Computed values

Calculations on SrBiBS4 (C2/m) with PBEsol+D3(BJ) yield a hole effective mass mh* harmonically averaged over directions of 0.621 m_e.

With PBEsol, we obtain for a Ge dopant on a Ga site (GeGa) in defect stannite ZnGa2Se4 (1 in 10) a substitution energy of 1.6 eV.

Calculations on a neutral native K interstitial (K_i) in KMnSbI6 (P312) (27-atom cell) with r²SCAN (remark: doubtful: the moment doesn't fit the electron count, so bands are partly filled on this k-mesh) yield a total magnetization of the cell of 14.36 μ_B and a maximum spin magnetic moment on a single atom of 4.420 μ_B.

Calculations on a S dopant on a Br site (SBr) in NaHClBr (Cm) (1 in 9) with PBEsol yield a total magnetization of the cell of 1.002 μ_B and a maximum spin magnetic moment on a single atom of 0.438 μ_B.

Calculations on SrAg5Se4 (Immm) with PET-OMat-S (machine-learned potential) (remark: without LO-TO splitting) yield a highest phonon wavenumber at q = 0 (without LO–TO splitting) of 164 1/cm.

With SCAN, we obtain for K2CdGeS4 (I-42m) an electron effective mass of 0.59 m_e.

Calculations on LuHf2In5 (Cmmm) with r²SCAN yield a formation energy from the elements of -0.2 eV/atom.

Calculations on a Bi dopant on a Se site (BiSe) in KLi2SbSe4 (I-42m) (1 in 16) with HSE06 (remark: doubtful: it includes the strain energy of another functional's geometry) yield a substitution energy of 2.0 eV.

Calculations on a neutral vacancy on the Zn sublattice (VZn) (site 1 of 8) in Zn4S2SeTe (P3m1) (48-atom cell) with r²SCAN yield a calculated max. energy gap near EF of 0.869 eV and a calculated energy gap between occupied and unoccupied states of 0.000 eV.

Calculations on In5P2As3 (I-4m2) with PET-OMat-S+D3(BJ) (machine-learned potential) (remark: without LO-TO splitting) yield a highest phonon wavenumber at q = 0 (without LO–TO splitting) of 309 1/cm.

Calculations on a Ga5P4Sb(100) slab (I-4) (4.4 Å film) with HSE06 yield an E_vac − EF of 4.4 eV.

With vdW-DF3-opt1, we obtain for a VCr5(010) slab (Cmmm) (18.0 Å film) an E_vac − EF of 5.0 eV.

With LDA, we obtain for Ca3Ga2Ge2 (Immm) an electronic density of states near the Fermi level (within about 0.4 eV) of 0.297 states/eV per atom.

With vdW-DF3-opt2, we obtain for a nanosheet of HRhS2 a conduction band minimum below the vacuum level of 5.0 eV.

With PBEsol, we obtain for BaWO3 (Pm-3m) an average volume per atom of 13 Å³ per atom.

With PET-MAD-S 1.6 (machine-learned potential), we obtain for Ir8Pd (I4/mmm) a bulk elastic modulus of 268 GPa.